monoclinic HfO2(010) between TiN(001) electrodes with 3.7 more O per nm², Hf atom (bonded to 5 O at 1.97 to 2.29 Å and 1 F at 2.10 Å; bonded to the added F; 3.0 Å into the monoclinic HfO2(010) from the electrode's outer plane) at interstitial F (2.6 Å into the monoclinic HfO2(010) from the electrode's outer plane) in a stack by PBEsol ΔSCF on r2SCAN geometries (remark: atoms' shifts narrowly missed their lab check; one small model of the interface; includes a wider rearrangement of the stack; the oxide's binding energies are probably too high) -> Fermi-referenced Hf 4f binding energy of the solid minus the vacuum-referenced value for HfF4 gas -8.44 eV